Relaxed structures from a DFT study of these cases:
- an O vacancy with added N near the interface of amorphous SiO2 on amorphous InGaZnO4
- an O vacancy near the interface of amorphous SiO2 on amorphous InGaZnO4

They can include metastable forms and reference structures, such as a clean host or a free molecule. Learned potentials proposed many of the starting structures, and made any amorphous part.

A periodic cell (Ga20In20NO149Si35Zn20, charge -1), relaxed in r2SCAN:
245
Lattice="11 0 0 0 11 0 0 0 26.3236" pbc="T T T"
Si 9.137 10.091 0.043
O 4.652 10.345 0.024
O 6.804 4.589 0.052
O 7.465 9.978 0.079
O 9.6 0.554 0.361
O 6.652 1.914 0.407
O 1.416 7.572 0.389
O 4.567 3.762 0.543
Zn 0.421 5.861 0.618
Ga 6.173 0.185 0.727
Zn 8.797 2.187 0.663
O 2.187 2.436 0.796
O 1.97 10.382 0.776
In 5.249 5.821 0.918
O 9.509 6.127 1.09
O 6.462 7.515 1.137
O 9.776 9.058 1.156
Ga 0.639 8.91 1.656
In 8.379 7.556 1.943
Zn 3.014 3.842 2.027
O 1.116 4.767 2.13
O 9.079 3.325 2.177
In 2.008 0.961 2.334
O 6.106 10.784 2.498
O 3.231 8.268 2.604
O 4.377 5.324 2.732
Zn 4.791 9.352 2.802
Ga 10.742 3.672 2.87
O 0.769 10.394 3.071
O 6.021 2.79 3.192
O 0.505 2.101 3.326
N 0.562 7.848 3.265
O 3.484 10.805 3.428
O 3.201 2.521 3.498
Zn 7.895 2.547 3.473
O 8.183 8.558 3.694
Ga 5.684 4.481 3.812
Zn 0.989 6.039 3.762
Zn 3.889 6.926 3.839
Ga 2.125 9.234 3.797
O 7.119 5.658 3.888
Zn 7.539 10.344 3.858
In 5.017 1.14 4.05
O 8.624 0.911 4.168
O 5.285 8.199 4.433
O 10.489 4.65 4.472
In 10.717 0.663 4.645
In 10.097 8.215 4.734
O 2.536 6.138 4.966
Zn 6.962 7.422 5.008
Ga 2.602 2.248 5.24
O 6.314 10.922 5.3
In 8.533 4.976 5.37
O 7.388 3.224 5.546
O 4.879 4.594 5.475
O 1.635 0.763 5.573
O 2.527 9.055 5.585
O 10.069 9.996 5.743
O 8.711 6.988 5.859
O 4.288 1.855 5.956
Zn 5.16 9.354 6.003
O 0.259 7.121 6.186
In 8.006 1.249 6.304
O 10.12 1.988 6.251
Zn 10.979 3.748 6.277
Ga 3.274 5.021 6.322
O 1.969 3.627 6.358
Ga 1.987 7.561 6.508
Ga 5.765 3.557 6.766
O 6.332 7.987 7.044
In 2.117 10.541 7.186
O 9.566 4.824 7.306
O 3.103 6.438 7.466
Ga 10.051 6.709 7.52
O 4.299 10.165 7.524
O 6.256 1.886 7.557
Ga 4.637 0.986 7.707
O 6.71 4.949 7.692
Zn 10.026 9.955 7.664
O 4.134 3.952 7.935
O 8.017 10.732 7.863
Ga 7.557 8.916 8.021
Zn 10.528 1.75 8.233
O 1.715 8.693 8.193
O 2.878 1.282 8.342
O 9.276 8.239 8.305
O 0.403 0.048 8.388
Zn 5.741 6.609 8.397
O 8.659 2.249 8.452
Ga 2.523 3.083 8.465
Ga 8.059 4.013 8.611
O 0.69 3.3 8.8
O 0.383 6.252 8.837
Ga 7.126 1.268 9.279
In 2.335 7.005 9.406
O 4.431 7.62 9.509
O 5.253 0.646 9.611
Ga 10.832 4.721 9.647
O 6.894 8.939 9.747
In 4.837 9.595 9.757
O 6.763 3.179 9.88
Zn 5.016 4.062 9.882
O 8.992 4.941 9.931
Zn 1.014 9.663 9.904
O 3.282 3.085 10.284
O 6.232 5.933 10.47
O 3.416 5.627 10.624
O 2.933 10.125 10.727
O 10.391 10.299 10.775
O 7.814 0.619 10.907
In 3.175 1.139 10.88
In 8.478 9.511 10.949
O 1.423 8.049 11.11
Ga 7.932 5.815 11.224
O 0.556 4.975 11.338
Ga 4.766 6.709 11.335
O 9.79 2.541 11.385
Zn 2.391 4.267 11.532
Ga 10.581 0.9 11.703
In 7.745 2.642 11.74
O 8.959 7.282 11.671
O 1.291 1.59 11.876
O 4.775 8.465 12.066
O 5.724 2.507 12.326
In 0.192 6.897 12.337
Zn 10.571 3.836 12.597
O 7.647 4.615 12.596
In 2.709 8.951 12.711
O 7.602 9.418 12.857
O 3.607 1.105 12.994
O 4.576 5.682 13.099
O 9.944 0.06 13.3
O 2.2 6.86 13.402
Zn 7.913 0.224 13.515
Si 5.107 1.518 13.493
O 2.444 4.15 13.47
Ga 5.769 9.176 13.529
O 5.927 0.109 13.588
O 10.245 5.505 13.637
Zn 8.534 7.853 13.59
O 10.431 8.4 13.643
O 1.381 10.198 13.757
In 1.885 1.973 13.92
In 5.98 4.183 13.882
Si 3.113 5.602 13.899
O 8.208 2.079 13.966
O 10.855 2.668 14.124
Si 10.83 9.909 14.077
O 6.62 7.733 14.433
O 4.069 9.216 14.505
O 5.106 2.493 14.759
Si 9.45 2.522 14.931
Si 9.748 5.425 15.169
O 8.646 6.627 15.4
O 9.066 4.002 15.494
O 6.356 5.258 15.539
O 3.394 5.646 15.498
Si 6.986 6.695 15.631
O 10.304 10.033 15.626
O 2.114 1.975 15.907
O 0.014 5.64 16.136
Si 4.04 9.685 16.068
O 9.681 1.536 16.19
O 5.347 10.618 16.251
O 2.718 10.482 16.527
O 7.863 10.737 16.519
Si 9.466 10.992 16.614
Si 3.563 5.107 17.014
Si 2.453 0.993 17.105
O 4.375 3.734 17.054
O 6.652 7.346 17.074
O 4.237 8.452 17.085
Si 6.471 0.185 17.239
O 6.297 1.787 17.399
O 2.068 4.925 17.643
Si 0.543 5.46 17.635
Si 4.938 2.52 17.926
Si 5.248 7.477 17.877
O 3.764 1.41 17.987
O 4.418 6.101 17.978
O 9.945 10.718 18.127
O 1.244 0.974 18.186
O 0.492 6.944 18.295
O 10.564 4.481 18.486
O 6.362 10.534 18.723
Si 10.905 0.682 19.006
O 10.021 2.013 19.286
O 5.698 8.062 19.332
O 5.317 3.083 19.41
O 2.522 8.048 19.615
Si 1.073 7.329 19.735
Si 10.306 3.519 19.761
Si 5.783 9.596 19.892
O 4.249 9.921 20.324
O 3.087 4.011 20.423
O 0.276 10.987 20.41
O 0.085 8.353 20.504
O 1.249 5.977 20.595
O 0.629 3.439 20.677
Si 4.667 3.839 20.66
O 9.098 4.075 20.709
O 5.237 5.346 20.874
Si 3.255 8.776 20.872
Si 1.724 4.523 21.093
O 6.639 9.797 21.24
Si 0.541 9.69 21.315
O 2.101 9.519 21.727
O 3.982 7.617 21.754
O 4.92 2.998 22.017
Si 4.954 6.371 22.093
Si 8.784 3.953 22.295
O 7.504 3.004 22.526
O 6.401 6.942 22.479
O 1.866 4.632 22.689
O 10.727 9.828 22.683
O 8.82 8.024 22.834
Si 6.655 10.363 22.775
O 5.997 0.836 22.907
Si 6.062 2.437 23.006
O 8.475 5.401 23.001
O 10.111 3.428 23.056
O 8.236 10.59 23.099
O 4.3 5.514 23.332
Si 7.792 6.859 23.253
Si 9.345 9.463 23.391
O 5.965 9.346 23.795
Si 2.843 5.029 23.899
O 5.744 2.939 24.517
Si 10.48 3.473 24.642
O 2.252 6.351 24.646
O 2.873 3.696 24.834
O 0.637 2.393 24.949
O 7.534 6.927 24.863
O 2.78 9.1 24.999
O 9.616 9.41 24.974
O 2.861 0.912 25.111
O 10.8 4.976 25.225
O 9.035 3.211 25.37
Si 2.171 2.362 25.501
Si 2.65 7.59 25.625
In 6.023 8.467 25.606
In 8.647 5.302 25.752
Si 3.046 10.465 25.878
Si 5.896 3.24 26.102
O 4.207 7.241 26.064

A periodic cell (Ga20In20NO149Si35Zn20, charge +1), relaxed in r2SCAN:
245
Lattice="11 0 0 0 11 0 0 0 26.3236" pbc="T T T"
O 6.924 4.567 0.136
O 7.532 9.971 0.109
Si 9.229 10.084 0.051
O 9.688 0.564 0.32
O 6.687 1.89 0.415
O 4.649 3.792 0.522
O 1.541 7.449 0.466
Ga 6.215 0.156 0.725
Zn 8.816 2.152 0.655
O 2.306 2.436 0.747
Zn 0.492 5.767 0.747
O 2.088 10.374 0.787
In 5.308 5.803 0.94
O 6.541 7.479 1.083
O 9.839 9.065 1.165
In 8.392 7.757 1.883
Ga 1.015 8.658 1.909
O 10.041 6.459 2.038
Zn 2.999 3.834 2.055
In 1.909 0.944 2.205
O 9.026 3.303 2.168
O 1.096 4.604 2.203
O 6.039 10.742 2.477
O 4.289 5.366 2.703
Zn 4.642 9.338 2.791
Ga 10.69 3.548 2.898
N 10.973 7.272 2.936
O 2.75 8.408 2.85
O 0.749 10.152 3.128
O 0.361 1.889 3.225
O 5.975 2.822 3.15
O 3.509 10.894 3.332
O 3.09 2.483 3.49
Zn 7.846 2.504 3.481
O 8.088 8.563 3.74
Ga 5.57 4.491 3.813
Zn 3.673 6.953 3.814
O 7.02 5.616 3.918
Zn 7.392 10.317 3.914
In 5.016 1.195 4.033
Zn 0.814 5.822 4.02
O 8.542 0.849 4.227
Ga 2.247 9.822 4.189
O 5.145 8.165 4.302
O 10.398 4.423 4.545
In 10.621 0.558 4.665
In 9.967 8.089 4.701
O 2.452 6.06 4.97
Zn 6.836 7.365 4.964
Ga 2.555 2.164 5.239
O 6.126 10.869 5.288
O 1.734 0.507 5.397
In 8.427 4.902 5.376
O 4.778 4.537 5.468
O 7.294 3.131 5.559
O 2.677 8.964 5.719
O 10.549 9.757 5.696
O 8.629 6.913 5.84
O 4.252 1.845 5.941
Zn 5.035 9.284 6.011
O 0.22 6.957 6.073
O 10.119 1.8 6.328
O 1.871 3.523 6.319
Ga 3.184 4.939 6.342
In 7.941 1.238 6.387
Zn 10.874 3.595 6.425
Ga 1.906 7.492 6.547
Ga 5.657 3.496 6.768
O 6.239 7.915 6.964
O 9.451 4.743 7.294
In 2.027 10.449 7.283
O 8.194 10.472 7.439
O 3.051 6.371 7.469
Ga 10.02 6.595 7.488
O 6.147 1.814 7.619
Zn 10.061 9.768 7.582
O 4.252 10.121 7.602
Ga 4.517 0.945 7.699
O 6.61 4.901 7.663
O 4.013 3.873 7.916
Ga 7.537 8.817 7.91
O 2.742 1.241 8.208
O 1.565 8.579 8.17
O 9.232 8.087 8.27
Zn 10.352 1.598 8.387
Zn 5.676 6.594 8.401
O 0.316 10.94 8.444
O 8.496 2.207 8.463
Ga 2.387 3.009 8.466
Ga 7.971 4.021 8.619
O 0.54 3.216 8.748
O 0.386 6.112 8.749
Ga 6.824 1.463 9.43
In 2.29 6.942 9.42
O 4.354 7.623 9.508
O 6.86 9.093 9.613
O 5.035 0.707 9.695
Ga 10.778 4.658 9.666
In 4.774 9.598 9.788
O 6.627 3.295 9.931
Zn 4.837 4.088 9.869
O 8.948 4.91 9.931
Zn 0.91 9.639 9.993
O 3.119 3.026 10.252
O 6.281 6.1 10.428
O 3.489 5.542 10.591
O 2.836 10.114 10.742
O 7.67 0.697 10.871
In 8.368 9.634 10.931
O 10.311 10.354 10.851
In 3.13 1.119 10.99
O 1.376 7.999 11.079
Ga 7.928 5.849 11.224
O 0.538 4.975 11.323
Ga 4.779 6.726 11.33
O 9.761 2.532 11.413
Zn 2.36 4.26 11.543
O 8.959 7.309 11.664
Ga 10.569 0.914 11.833
In 7.731 2.66 11.831
O 1.266 1.62 11.968
O 4.766 8.51 12.034
O 5.695 2.521 12.349
In 0.133 6.912 12.349
Zn 10.564 3.846 12.612
O 7.606 4.65 12.591
In 2.691 8.937 12.727
O 7.577 9.48 12.85
O 3.592 1.115 13.065
O 4.571 5.732 13.082
O 9.915 0.068 13.407
O 2.186 6.874 13.383
Si 5.098 1.544 13.536
O 2.455 4.177 13.471
Ga 5.752 9.204 13.53
O 5.922 0.141 13.642
O 10.229 5.508 13.641
Zn 8.508 7.894 13.561
Zn 7.9 0.211 13.749
O 10.405 8.402 13.686
O 1.364 10.179 13.741
In 5.955 4.227 13.905
Si 3.115 5.636 13.897
In 1.893 2.043 13.998
O 8.206 2.112 14.014
O 10.848 2.697 14.142
Si 10.831 9.899 14.132
O 6.624 7.751 14.398
O 4.064 9.215 14.502
O 5.091 2.538 14.785
Si 9.456 2.563 14.975
Si 9.752 5.467 15.186
O 8.647 6.662 15.403
O 9.082 4.042 15.538
O 3.42 5.667 15.486
O 6.354 5.301 15.55
Si 6.992 6.737 15.623
O 10.372 10.039 15.697
O 2.086 2.036 15.98
O 0.034 5.704 16.127
Si 4.039 9.702 16.066
O 9.714 1.563 16.216
O 5.366 10.608 16.241
O 7.888 10.773 16.418
O 2.729 10.531 16.497
Si 9.494 0.016 16.631
Si 3.594 5.133 17.01
O 6.65 7.42 17.046
Si 2.458 1.014 17.139
O 4.396 3.756 17.065
O 4.216 8.48 17.097
Si 6.505 0.196 17.197
O 6.314 1.794 17.356
O 2.095 4.959 17.629
Si 0.58 5.517 17.621
Si 4.968 2.53 17.913
Si 5.256 7.517 17.87
O 3.785 1.427 18
O 4.448 6.129 17.97
O 1.257 0.936 18.227
O 9.897 10.766 18.166
O 0.552 6.993 18.297
O 10.598 4.537 18.473
O 6.459 10.543 18.68
Si 10.897 0.704 19.035
O 10.052 2.066 19.297
O 5.726 8.095 19.324
O 5.392 3.08 19.394
O 2.595 8.129 19.588
Si 10.358 3.575 19.74
Si 1.169 7.367 19.725
Si 5.86 9.634 19.862
O 4.338 9.994 20.31
O 0.232 0.007 20.448
O 3.145 3.922 20.433
O 0.179 8.356 20.54
Si 4.736 3.84 20.636
O 1.413 6.003 20.554
O 0.666 3.492 20.674
O 9.168 4.16 20.713
O 5.223 5.383 20.813
Si 3.326 8.859 20.841
Si 1.808 4.534 21.066
O 6.728 9.843 21.207
Si 0.606 9.718 21.324
O 4.032 7.688 21.738
O 2.182 9.618 21.694
O 5.068 3.057 22.016
Si 4.988 6.422 22.022
Si 8.879 3.987 22.282
O 6.466 6.964 22.36
O 7.654 2.984 22.538
O 1.949 4.659 22.669
O 10.839 9.816 22.728
Si 6.756 10.39 22.743
O 8.894 8.045 22.8
O 6.088 0.858 22.936
Si 6.186 2.457 23.001
O 10.229 3.584 23.087
O 8.476 5.412 23.065
O 8.337 10.617 23.069
Si 7.815 6.935 23.183
O 4.385 5.579 23.306
Si 9.43 9.482 23.384
O 6.093 9.333 23.748
Si 2.955 5.016 23.86
O 5.904 3.008 24.512
Si 10.522 3.47 24.679
O 2.322 6.27 24.695
O 3.021 3.65 24.755
O 7.542 6.958 24.81
O 0.73 2.472 24.968
O 2.795 9.047 25.016
O 9.646 9.383 24.972
O 2.908 0.879 25.066
O 9.052 3.102 25.291
O 10.659 4.991 25.425
In 8.525 5.184 25.38
Si 2.288 2.359 25.453
Si 2.714 7.533 25.637
In 6.059 8.502 25.578
Si 3.101 10.439 25.845
Si 5.976 3.235 26.113
O 4.274 7.252 26.11
O 4.718 10.299 26.287

A periodic cell (Ga20In20NO149Si35Zn20, charge +2, net moment 1 μB), relaxed in r2SCAN:
245
Lattice="11 0 0 0 11 0 0 0 26.3236" pbc="T T T"
Si 8.867 9.819 0.149
O 6.842 4.593 0.22
O 6.593 1.894 0.403
O 1.575 7.378 0.429
O 4.557 3.788 0.494
Ga 6.095 0.161 0.64
Zn 8.815 1.942 0.645
Zn 0.501 5.724 0.727
O 2.275 2.386 0.762
In 5.121 5.823 0.838
O 1.99 10.274 0.769
O 9.301 0.171 0.885
O 9.037 8.477 1.011
O 6.093 7.63 1.273
Ga 1.381 8.652 1.862
O 9.111 3.247 2.083
Zn 3.024 3.799 2.055
In 1.99 0.887 2.219
O 1.132 4.633 2.245
O 10.198 6.541 2.16
In 7.91 7.325 2.262
O 6.13 10.733 2.408
O 4.329 5.334 2.699
Zn 4.872 9.194 2.673
N 10.977 7.409 2.837
O 2.976 8.345 2.805
Ga 10.752 3.481 2.853
O 6.074 2.837 3.121
O 0.428 1.831 3.203
O 0.877 10.031 3.153
O 3.632 10.837 3.228
Zn 7.941 2.475 3.424
O 3.162 2.437 3.461
Ga 5.694 4.524 3.727
O 7.19 5.704 3.69
Zn 7.501 10.374 3.82
Zn 3.843 6.919 3.854
O 8.147 8.592 3.873
In 5.094 1.18 3.968
Zn 0.87 5.662 4.22
Ga 2.42 9.813 4.18
O 8.648 0.869 4.255
O 5.285 8.139 4.34
O 10.437 4.363 4.506
In 10.728 0.56 4.701
In 10.055 8.162 4.706
O 2.549 6.081 4.954
Ga 2.664 2.176 5.238
Zn 6.939 7.453 5.163
O 6.217 10.885 5.236
O 1.873 0.497 5.357
O 4.942 4.646 5.416
In 8.516 4.885 5.361
O 7.374 3.164 5.509
O 2.818 8.947 5.697
O 10.689 9.77 5.745
O 8.732 6.874 5.81
O 4.389 1.917 5.89
O 0.308 6.916 5.984
Zn 5.116 9.334 5.998
O 1.952 3.575 6.234
Ga 3.315 4.957 6.33
In 8.02 1.246 6.38
O 10.213 1.783 6.358
Zn 10.966 3.563 6.517
Ga 1.994 7.495 6.516
Ga 5.744 3.511 6.715
O 6.321 7.961 7.031
O 9.535 4.741 7.273
In 2.109 10.45 7.271
O 3.141 6.389 7.453
Ga 10.1 6.587 7.454
O 8.296 10.49 7.452
O 6.237 1.832 7.595
O 6.688 4.918 7.633
Zn 10.162 9.77 7.63
O 4.323 10.161 7.584
Ga 4.593 0.984 7.681
O 4.088 3.892 7.869
Ga 7.623 8.863 7.979
O 2.803 1.299 8.088
O 1.596 8.572 8.09
O 9.313 8.079 8.226
Zn 10.405 1.585 8.438
Zn 5.727 6.617 8.428
O 8.566 2.231 8.464
Ga 2.462 3.042 8.46
O 0.422 10.956 8.472
Ga 8.021 4.039 8.624
O 0.605 3.247 8.708
O 0.464 6.112 8.701
Ga 6.877 1.493 9.426
In 2.334 6.989 9.399
O 4.389 7.674 9.51
O 5.074 0.752 9.668
Ga 10.825 4.686 9.653
O 6.924 9.13 9.66
In 4.83 9.643 9.811
O 6.677 3.323 9.92
Zn 4.897 4.127 9.882
O 8.994 4.974 9.901
Zn 0.955 9.715 10.045
O 3.173 3.053 10.232
O 6.295 6.112 10.418
O 3.521 5.572 10.568
O 2.877 10.167 10.74
O 10.329 10.435 10.835
O 7.688 0.731 10.88
In 3.169 1.167 11.03
In 8.403 9.688 11.015
O 1.398 8.043 11.053
Ga 7.955 5.876 11.215
O 0.567 5.014 11.309
Ga 4.797 6.761 11.336
O 9.776 2.588 11.402
Zn 2.391 4.293 11.529
O 8.965 7.347 11.667
Ga 10.59 0.979 11.851
In 7.744 2.672 11.859
O 1.291 1.686 11.966
O 4.79 8.548 12.034
O 5.688 2.547 12.335
In 0.152 6.953 12.339
Zn 10.581 3.894 12.611
O 7.615 4.678 12.577
In 2.709 8.97 12.742
O 7.601 9.508 12.918
O 3.594 1.148 13.095
O 4.575 5.764 13.077
O 9.915 0.106 13.393
O 2.194 6.905 13.364
Si 5.109 1.579 13.543
O 2.462 4.208 13.457
O 5.925 0.172 13.635
O 10.24 5.551 13.637
Zn 8.517 7.899 13.588
Ga 5.756 9.232 13.555
O 10.418 8.44 13.663
O 1.365 10.223 13.719
Zn 7.899 0.228 13.853
In 5.967 4.267 13.906
Si 3.118 5.666 13.895
In 1.899 2.089 14.022
O 8.206 2.14 14.017
O 10.846 2.726 14.131
Si 10.833 9.937 14.117
O 6.596 7.761 14.402
O 4.05 9.238 14.502
O 5.109 2.58 14.784
Si 9.459 2.595 14.976
Si 9.749 5.502 15.18
O 8.635 6.696 15.387
O 9.079 4.076 15.523
O 3.405 5.687 15.485
O 6.356 5.317 15.563
Si 6.977 6.761 15.634
O 10.354 10.068 15.676
O 2.042 2.053 16.008
O 0.017 5.736 16.136
Si 4.015 9.726 16.07
O 9.708 1.588 16.212
O 5.345 10.633 16.215
O 7.867 10.81 16.386
O 2.704 10.552 16.501
Si 9.479 0.04 16.62
Si 3.566 5.153 17.015
O 4.362 3.772 17.07
O 6.634 7.443 17.055
O 4.202 8.508 17.101
Si 6.477 0.216 17.183
Si 2.422 1.026 17.164
O 6.287 1.812 17.341
O 2.065 4.985 17.632
Si 0.541 5.522 17.636
Si 4.944 2.545 17.912
Si 5.236 7.538 17.877
O 3.76 1.441 18.008
O 4.425 6.151 17.966
O 9.866 10.763 18.151
O 1.224 0.934 18.259
O 0.487 6.983 18.339
O 10.556 4.518 18.461
O 6.408 10.551 18.658
Si 10.851 0.689 19.051
O 9.983 2.046 19.302
O 5.694 8.114 19.335
O 5.393 3.086 19.389
O 2.531 8.132 19.613
Si 10.306 3.557 19.73
Si 1.121 7.345 19.763
Si 5.81 9.66 19.86
O 4.283 9.997 20.319
O 3.116 3.868 20.378
O 0.154 10.965 20.457
O 0.629 3.442 20.635
Si 4.704 3.831 20.622
O 1.401 5.964 20.56
O 0.127 8.305 20.611
O 9.153 4.17 20.743
O 5.145 5.385 20.803
Si 3.267 8.869 20.86
Si 1.78 4.473 21.016
O 6.688 9.914 21.19
Si 0.531 9.693 21.363
O 2.116 9.618 21.72
O 3.976 7.691 21.752
O 5.034 3.061 22.013
Si 4.92 6.415 22.02
Si 8.838 3.985 22.304
O 6.413 6.924 22.367
O 7.62 2.971 22.539
O 1.908 4.523 22.622
O 10.752 9.802 22.763
Si 6.661 10.388 22.752
O 6.028 0.872 23.002
Si 6.146 2.47 23.01
O 8.827 8.022 22.973
O 10.17 3.573 23.143
O 8.416 5.392 23.133
O 8.232 10.575 23.146
O 4.296 5.556 23.292
Si 7.721 6.911 23.252
Si 9.366 9.491 23.486
O 5.901 9.302 23.653
Si 2.868 4.963 23.808
O 5.886 3.089 24.511
O 2.149 6.23 24.571
Si 10.436 3.425 24.73
O 2.916 3.633 24.77
O 7.36 6.892 24.868
O 2.663 9.023 24.935
O 0.631 2.422 25.048
O 2.772 0.837 25.057
O 9.644 9.513 25.073
O 8.986 3.01 25.355
In 8.434 5.136 25.41
Si 2.207 2.33 25.465
O 10.562 4.939 25.497
Si 2.619 7.483 25.479
In 5.894 8.485 25.502
Si 2.983 10.389 25.793
O 4.187 7.171 25.857
Si 5.919 3.251 26.123
O 7.244 10.008 26.109
O 4.564 10.276 26.286

A periodic cell (Ga20In20NO149Si35Zn20, charge +2, net moment 1 μB), relaxed in r2SCAN:
245
Lattice="11 0 0 0 11 0 0 0 26.3236" pbc="T T T"
O 6.856 4.484 0.025
O 4.732 10.287 0.012
O 7.489 9.799 0.109
Si 9.132 9.865 0.187
O 6.834 1.771 0.334
O 1.564 7.551 0.353
O 4.673 3.487 0.459
Zn 8.932 1.974 0.591
In 5.064 5.584 0.614
Ga 6.261 0.091 0.703
O 9.666 0.251 0.696
Zn 0.318 5.961 0.717
O 2.121 10.52 0.758
O 2.131 2.688 0.856
O 6.178 7.324 1.138
O 9.373 6.014 1.183
O 9.439 8.724 1.467
Ga 1.383 8.993 1.662
O 8.996 3.164 2.125
Zn 2.732 4.016 2.238
In 7.871 6.945 2.213
N 10.541 8.421 2.206
In 1.973 1.121 2.254
O 0.902 4.92 2.379
O 6.114 10.744 2.475
O 4.225 5.334 2.568
O 2.764 8.472 2.821
Zn 4.742 9.342 2.792
Ga 10.573 3.632 2.869
O 6 2.809 3.106
O 0.886 10.389 3.095
O 0.427 2.081 3.314
O 3.59 10.947 3.287
Zn 7.852 2.413 3.45
O 3.118 2.578 3.527
Ga 5.523 4.48 3.669
Zn 3.703 6.952 3.674
O 7.981 8.427 3.707
O 7.025 5.627 3.788
Zn 7.429 10.253 3.88
In 5.083 1.199 4.037
O 8.573 0.779 4.238
Ga 2.307 9.947 4.197
O 5.142 8.129 4.296
Zn 0.794 5.55 4.407
In 9.925 8.165 4.523
In 10.673 0.624 4.632
O 10.232 4.411 4.561
O 2.525 6.097 4.914
Zn 6.817 7.41 5.087
Ga 2.595 2.223 5.27
O 6.147 10.824 5.274
O 1.799 0.554 5.421
O 4.847 4.588 5.387
O 7.278 3.06 5.511
In 8.304 4.868 5.468
O 10.611 9.749 5.576
O 8.685 6.888 5.748
O 2.776 9.021 5.666
O 0.256 6.977 5.828
O 4.322 1.915 5.938
Zn 5.005 9.299 6.012
O 1.868 3.634 6.245
Ga 3.276 4.989 6.325
In 7.971 1.205 6.391
O 10.14 1.755 6.356
Ga 1.964 7.532 6.423
Zn 10.86 3.537 6.52
Ga 5.652 3.447 6.693
O 6.272 7.942 6.988
O 9.47 4.752 7.276
Ga 10.052 6.599 7.347
In 2.065 10.464 7.298
O 3.127 6.455 7.399
O 8.292 10.443 7.395
O 6.663 4.884 7.535
Zn 10.16 9.718 7.494
O 6.175 1.792 7.625
O 4.256 10.147 7.628
Ga 4.528 0.966 7.736
O 4.024 3.917 7.869
Ga 7.591 8.842 7.942
O 1.497 8.557 7.996
O 2.742 1.31 8.133
O 9.283 8.061 8.174
Zn 5.661 6.633 8.396
Zn 10.337 1.554 8.453
O 8.508 2.227 8.472
Ga 2.392 3.063 8.467
O 0.34 10.916 8.454
Ga 7.955 4.034 8.623
O 0.438 6.09 8.58
O 0.53 3.235 8.707
In 2.27 7.015 9.341
Ga 6.809 1.515 9.447
O 4.33 7.692 9.495
Ga 10.765 4.719 9.599
O 6.895 9.147 9.625
O 5.008 0.757 9.712
In 4.795 9.646 9.846
O 6.61 3.349 9.908
Zn 4.827 4.141 9.878
O 8.937 4.981 9.885
Zn 0.878 9.741 10.068
O 3.115 3.07 10.234
O 6.246 6.129 10.373
O 3.455 5.594 10.536
O 2.815 10.172 10.747
O 7.629 0.749 10.884
O 10.278 10.48 10.86
In 3.115 1.178 11.034
O 1.335 8.046 11.004
In 8.354 9.72 11.005
Ga 7.904 5.893 11.192
O 0.505 5.044 11.262
Ga 4.744 6.771 11.303
O 9.738 2.596 11.421
Zn 2.325 4.323 11.512
O 8.922 7.358 11.651
Ga 10.559 1.002 11.902
In 7.716 2.68 11.88
O 1.259 1.71 11.987
O 4.769 8.568 12.013
O 5.664 2.549 12.331
In 0.113 6.97 12.322
Zn 10.557 3.916 12.604
O 7.57 4.698 12.557
In 2.691 8.988 12.739
O 7.578 9.536 12.918
O 4.542 5.777 13.04
O 3.568 1.147 13.092
O 2.173 6.93 13.342
O 9.89 0.116 13.435
O 2.42 4.236 13.44
Si 5.08 1.585 13.54
Ga 5.743 9.241 13.55
O 10.245 5.564 13.645
Zn 8.491 7.911 13.57
O 5.904 0.187 13.667
O 10.389 8.451 13.658
O 1.343 10.224 13.71
Zn 7.877 0.237 13.917
In 5.926 4.283 13.892
Si 3.094 5.687 13.876
In 1.891 2.119 14.043
O 8.191 2.159 14.039
O 10.832 2.737 14.124
Si 10.819 9.94 14.133
O 6.58 7.746 14.363
O 4.052 9.244 14.5
O 5.059 2.6 14.768
Si 9.456 2.608 14.99
Si 9.754 5.523 15.193
O 8.625 6.707 15.374
O 9.095 4.092 15.54
O 6.353 5.316 15.547
O 3.412 5.692 15.46
Si 6.967 6.764 15.61
O 10.383 10.067 15.703
O 2.016 2.052 16.031
Si 4.028 9.711 16.079
O 9.721 1.593 16.218
O 0.008 5.784 16.16
O 5.39 10.561 16.268
O 7.899 10.804 16.401
O 2.735 10.57 16.486
Si 9.51 0.046 16.645
O 4.374 3.763 17.029
Si 3.578 5.144 16.992
O 6.614 7.462 17.018
O 4.161 8.472 17.091
Si 6.512 0.189 17.223
Si 2.44 1.028 17.178
O 6.298 1.787 17.329
O 2.078 4.973 17.6
Si 0.565 5.539 17.649
Si 4.968 2.554 17.894
Si 5.227 7.531 17.863
O 3.782 1.454 18.006
O 4.441 6.13 17.953
O 9.896 10.772 18.177
O 1.272 0.887 18.296
O 0.566 6.993 18.367
O 10.587 4.532 18.473
O 6.496 10.551 18.715
Si 10.894 0.675 19.092
O 10.059 2.049 19.321
O 5.443 3.137 19.34
O 5.714 8.104 19.308
O 2.61 8.163 19.639
Si 10.366 3.566 19.749
Si 1.208 7.357 19.79
Si 5.901 9.618 19.895
O 3.199 3.891 20.404
O 4.391 10.012 20.37
O 0.175 10.951 20.509
O 0.712 3.469 20.622
Si 4.791 3.85 20.615
O 1.505 5.984 20.586
O 0.208 8.305 20.645
O 9.206 4.148 20.751
O 5.243 5.399 20.829
Si 3.352 8.89 20.89
Si 1.859 4.486 21.042
O 6.805 9.725 21.237
Si 0.599 9.686 21.411
O 2.193 9.641 21.743
O 4.087 7.717 21.762
O 5.151 3.021 21.956
Si 5.025 6.435 22.046
Si 8.915 3.921 22.321
O 6.51 6.925 22.438
O 7.73 2.857 22.523
O 1.983 4.532 22.652
O 6.138 0.763 22.831
O 10.839 9.748 22.836
Si 6.759 10.269 22.782
Si 6.244 2.358 22.928
O 8.968 7.89 22.973
O 10.274 3.494 23.09
O 8.478 5.291 23.14
O 4.363 5.6 23.308
Si 7.843 6.787 23.292
O 8.313 10.417 23.29
Si 9.47 9.329 23.542
Si 2.878 5.157 23.811
O 5.958 9.308 23.786
O 5.908 2.835 24.447
O 2.18 6.538 24.359
Si 10.627 3.493 24.669
O 0.833 2.459 24.932
O 7.515 6.859 24.9
O 2.933 3.983 24.955
O 2.786 9.224 24.976
O 9.749 9.226 25.165
O 3.074 1.112 25.25
O 10.85 5 25.328
O 9.217 3.104 25.409
Si 2.653 7.648 25.43
Si 2.33 2.572 25.559
In 6.039 8.35 25.556
In 8.677 5.209 25.723
Si 3.185 10.577 25.823
O 4.171 7.188 25.869
Si 6.041 3.081 26.031
